## NiAl in Pm-3m, Pt on Al's site, rich limits set by the pure elements or spontaneous vacancies, ignoring other compounds
RPBE on r2SCAN geometries results
remark: not checked against measurements
solution energy (Ni-rich, Pt from bulk Pt): -0.63 eV
solution energy (Al-rich, Pt from bulk Pt): 0.41 eV

## cubic intermetallic RuAl in Pm-3m, V_Al–B complex, B next to 8 Ru and 6 Al, including the vacancy's formation, B taken from α-rhombohedral B, removed Al referred to the pure element
r2SCAN results
remark: not checked against measurements
solution energy (without zero-point energy): 2.23 eV

## amorphous silicon oxycarbide with 9% C and no H (modelled as Si42C10O64), one Ne atom, at one cell's lowest site, centred 3.09 Å from the nearest atom of the undisturbed glass, closest contact Ne to O 3.10 Å
r2SCAN+rVV10 results
remark: not checked against measurements; the glass is a bond-switching model
solution energy (from the free gas, negative if bound): -0.16 eV
zero-point correction to the solution energy: 0.01 eV

## an extra P atom in amorphous Ti37Al27C36, relaxed from the largest voids, mean over sites
RPBE on r2SCAN geometries results
remark: not checked against measurements; a learned potential made the glass
solution energy (against bulk P): -0.44 eV

## low-density amorphous SiO2, one CO2 molecule, at one cell's lowest site, centred 3.18 Å from the nearest atom of the undisturbed glass, closest contact O to O 2.97 Å
r2SCAN+rVV10 results
remark: not checked against measurements; the glass is a bond-switching model
solution energy (from the free gas, negative if bound): -0.48 eV
zero-point correction to the solution energy: 0.02 eV

## iridium interstitial in amorphous Al2O3, charge +3, Fermi level at mid-gap, mean over cells' lowest sites
r2SCAN results
remark: not checked against measurements; a learned potential made the glass; the glass settled further in some cells
solution energy (against bulk Ir): 6.13 eV
solution energy (against a free Ir atom): -0.97 eV

## amorphous InGaZnO4, one H2 molecule, at one cell's lowest site, centred 2.14 Å from the nearest atom of the undisturbed glass, closest contact H to O 1.84 Å
r2SCAN on r2SCAN+rVV10 geometries results
remark: not checked against measurements; a learned potential made the glass; for the intact gas, which may also react with the glass; the energy may include a settling of the glass
solution energy (from the free gas, negative if bound): 0.45 eV

## amorphous hydrogenated silicon nitride (SiN:H) with 20 atomic percent hydrogen (simulation cell Si44N62H26), one NH3 molecule, at one cell's lowest site, centred 2.23 Å from the nearest atom of the undisturbed glass, closest contact N to H 2.13 Å
r2SCAN on r2SCAN+rVV10 geometries results
remark: not checked against measurements; the glass is a bond-switching model; for the intact gas, which may also react with the glass
solution energy (from the free gas, negative if bound): -0.58 eV

## Ni2Al3 in P-3m1, H trapped at a vacancy of Ni, H next to 2 Al, including the vacancy's formation, H taken from H2 gas, removed Ni referred to the pure element
r2SCAN results
remark: not checked against measurements
solution energy (without zero-point energy): 2.20 eV
solution energy (with zero-point energy): 2.21 eV

## ruthenium interstitial in amorphous Ti35Al15N50, relaxed from the largest voids, mean over sites
RPBE on r2SCAN geometries results
remark: not checked against measurements; a learned potential made the glass
solution energy (against bulk Ru): 1.43 eV

## an extra Cu atom in amorphous In2O3, charge +1, Fermi level at mid-gap, mean over cells' lowest sites
HSE06 on r2SCAN geometries results
remark: not checked against measurements; a learned potential made the glass; charge or spin leaves the guest in some cells; an electronic state is unsure
solution energy (against a free Cu atom): -3.82 eV

## Al2O3 glass, one Ar atom, at one cell's lowest site, centred 2.48 Å from the nearest atom of the undisturbed glass, closest contact Ar to O 2.66 Å
r2SCAN+rVV10 results
remark: not checked against measurements; a learned potential made the glass; bonds of the glass change; counted from a lower form of the glass
solution energy (from the free gas, negative if bound): 1.35 eV
zero-point correction to the solution energy: 0.04 eV

## an extra Nb atom in amorphous Ta4N5, relaxed from the largest voids, mean over sites
r2SCAN results
remark: not checked against measurements; a learned potential made the glass
solution energy (against bulk Nb): -0.29 eV

## organosilicate glass (SiCOH) with two methyl groups to three Si (modelled as Si27C18O45H54), one Ar atom, at one cell's lowest site, centred 2.71 Å from the nearest atom of the undisturbed glass, closest contact Ar to H 2.83 Å
r2SCAN+rVV10 results
remark: not checked against measurements; the glass is a bond-switching model
solution energy (from the free gas, negative if bound): -0.17 eV
zero-point correction to the solution energy: 0.01 eV

## tetragonal Ti2N (titanium nitride) in P4_2/mnm, Ru replacing N
optB86b-vdW on r2SCAN geometries results
remark: not checked against measurements
solution energy (against bulk Ru and N2): 7.34 eV

## CuAl2 in I4/mcm, interstitial Cl, most stable site, Cl next to 4 Al, Cl taken from HCl with release of H2
r2SCAN results
remark: not checked against measurements
solution energy (without zero-point energy): 2.17 eV
solution energy (with zero-point energy): 2.17 eV

## orthorhombic TiSi2 (titanium silicide) in Fddd, Ga replacing Ti, rich limits set by the pure elements or spontaneous vacancies, ignoring other compounds
PBEsol on r2SCAN geometries results
remark: not checked against measurements
solution energy (Ti-rich, Ga from bulk Ga): 3.84 eV
solution energy (Si-rich, Ga from bulk Ga): 1.84 eV

## cubic TiC (titanium carbide) in Fm-3m, Cu replacing C, rich limits set by the pure elements or spontaneous vacancies, ignoring other compounds
optB86b-vdW on r2SCAN geometries results
remark: not checked against measurements
solution energy (Ti-rich, Cu from bulk Cu): 2.41 eV
solution energy (C-rich, Cu from bulk Cu): 3.27 eV

## amorphous H12Si108 (a-Si:H, 10 at.% H), one NO molecule, at one cell's lowest site, centred 2.53 Å from the nearest atom of the undisturbed glass, closest contact N to Si 2.02 Å
rev-vdW-DF2 on r2SCAN+rVV10 geometries results
remark: not checked against measurements; a learned potential made the glass; the search can miss sites where the gas takes an electron or reacts; for the intact gas, which may also react with the glass; the gas is partly an ion, which semilocal DFT favours
solution energy (from the free gas, negative if bound): -0.43 eV

## sodium interstitial in amorphous Na2Si2O5, charge +1, Fermi level at mid-gap, mean over cells' lowest sites
DD-PBE0 on r2SCAN geometries results
remark: not checked against measurements; a learned potential made the glass
solution energy (against a free Na atom): -2.85 eV

## calcium interstitial in amorphous SiO2, charge +2, Fermi level at mid-gap, mean over cells' lowest sites
HSE06 on r2SCAN geometries results
remark: not checked against measurements; a learned potential made the glass
solution energy (against a free Ca atom): -4.09 eV

## Si40O40N18C10H14 model of amorphous SiOCN with 11 at.% hydrogen, one triplet O2 molecule, at one cell's lowest site, centred 3.26 Å from the nearest atom of the undisturbed glass, closest contact O to H 2.99 Å
PBE0-D3(BJ) on r2SCAN+rVV10 geometries results
remark: not checked against measurements; the glass is a bond-switching model; the search can miss sites where the gas takes an electron or reacts
solution energy (from the free gas, negative if bound): -0.26 eV

## an extra Mo atom in amorphous Nb2O5, charge +3, Fermi level at mid-gap, mean over cells' lowest sites
r2SCAN results
remark: not checked against measurements; a learned potential made the glass
solution energy (against bulk Mo): -2.65 eV
solution energy (against a free Mo atom): -8.27 eV

## cubic intermetallic Al3Sc in Pm-3m, La replacing Sc, rich limits set by the pure elements or spontaneous vacancies, ignoring other compounds
optB86b-vdW on r2SCAN geometries results
remark: not checked against measurements
solution energy (Al-rich, La from bulk La): -0.73 eV
solution energy (Sc-rich, La from bulk La): 1.19 eV